Computed values

According to r2SCAN+rVV10, Ba2 P3 Pt1 (P2₁/c) has a ΔH_f of -1.1 eV atom⁻¹.
At the r2SCAN level, Ti3NbIn2N2 (P3m1) shows a ΔH_f of -1.1 eV atom⁻¹.